First-principles data

With r2SCAN+rVV10, we obtain for SrZnBr4 (space group I-42m, tetragonal) a net spin moment of 0.00 μB per atom.
With DFT-r2SCAN, we obtain for Hf3C (space group P6_3/mmc, hexagonal) a net spin moment of 0.00 μB per atom.
Calculations on laurite (RuS2) with DFT-r2SCAN yield a net spin moment of 0.00 μB per atom.
Calculations on Rb2Ba2O3 (space group I2_13, cubic) with DFT-r2SCAN yield a net spin moment of 0.00 μB per atom.
Calculations on In2IBr (space group Pmmn) with DFT-r2SCAN yield a net spin moment of 0.00 μB per atom.
Calculations on SrAu2Ga2 (space group P4/nmm, tetragonal) with DFT-r2SCAN yield a net spin moment of 0.00 μB per atom.
Calculations on Be2SiS4 (space group I-4, tetragonal) with DFT-r2SCAN yield a net spin moment of 0.00 μB per atom.
With r2SCAN+rVV10, we obtain for KBC4N4 (space group I4_1/a, tetragonal) a net spin moment of 0.00 μB per atom.
Calculations on Lu2CBr2 (space group R-3m) with r2SCAN+rVV10 yield a net spin moment of 0.00 μB per atom.
Calculations on Li6AlCrO4F4 (space group P2/c) with r2SCAN+U yield a net spin moment of 0.00 μB per atom.
Calculations on Co3Sn3H (space group P-6m2) with DFT-r2SCAN (remark: the magnetic order is undecided) yield a net spin moment of 0.00 μB per atom.
Calculations on cubic K2PdBr6 with HSE06+D3 yield a net spin moment of 0.00 μB per atom.
Calculations on CsAgZnTe2 (space group P2_1/c, monoclinic) with r2SCAN+rVV10 yield a net spin moment of 0.00 μB per atom.
Calculations on LiAu2Zn (space group Fm-3m) with DFT-r2SCAN yield a net spin moment of 0.00 μB per atom.
Calculations on BiCuOI2 (space group P4/nmm, tetragonal) with rev-vdW-DF2 yield a net spin moment of 0.00 μB per atom.
With DFT-r2SCAN, we obtain for WTc4 (space group I4/m, tetragonal) a net spin moment of 0.00 μB per atom.
Calculations on U2Zr3SnSb3 (space group P6_3/mcm, hexagonal) with DFT-r2SCAN yield a net spin moment of 0.00 μB per atom.
With DFT-r2SCAN, we obtain for Ca3C3O (space group P4/mmm, tetragonal) a net spin moment of 0.00 μB per atom.
Calculations on Ti2Nb3Ga3 (space group I4/m, tetragonal) with DFT-r2SCAN yield a net spin moment of 0.00 μB per atom.
Calculations on Cs2In3 (space group I4/mmm, tetragonal) with DFT-r2SCAN yield a net spin moment of 0.00 μB per atom.
With DFT-r2SCAN, we obtain for LaYCF (space group R-3m, rhombohedral) a net spin moment of 0.00 μB per atom.
Calculations on Ac3ThPbAs3 (space group Pm-3m, cubic) with DFT-r2SCAN yield a net spin moment of 0.00 μB per atom.
With DFT-PBEsol, we obtain for NbGa2Al (space group I-4m2, tetragonal) a net spin moment of 0.00 μB per atom.
Calculations on 3R-WS2 with r2SCAN+D4 yield a net spin moment of 0.00 μB per atom.
Calculations on Ti5N4H (space group R-3m, rhombohedral) with DFT-r2SCAN yield a net spin moment of 0.00 μB per atom.
Calculations on Li5ReO6 (space group C2/m, monoclinic) with DFT-r2SCAN yield a net spin moment of 0.00 μB per atom.
With DFT-r2SCAN, we obtain for Yb2ScTaO6 (space group P2_1/c, monoclinic) a net spin moment of 0.00 μB per atom.
With DFT-PBEsol, we obtain for CaRu3B2 (space group P6/mmm, hexagonal) a net spin moment of 0.00 μB per atom.
Calculations on La2NIBr2 (space group Ima2, orthorhombic) with DFT-r2SCAN yield a net spin moment of 0.00 μB per atom.
Calculations on HgF2 (space group P42/mnm) with DFT-r2SCAN yield a net spin moment of 0.00 μB per atom.
Calculations on HgIn2Sn2 (space group P2_1/m, monoclinic) with r2SCAN+rVV10 yield a net spin moment of 0.00 μB per atom.
Calculations on CsIO3 (space group R3m, rhombohedral) with DFT-r2SCAN yield a net spin moment of 0.00 μB per atom.